[DFT-r2SCAN] β-Al2TiO5 (space group Cmcm) (remark: without LO-TO splitting): highest-frequency Γ mode without LO–TO splitting = 896 1/cm